r2SCAN predicts that Ag2TeO3 (P21/c) has a magnetic moment of 0.00 μB/atom.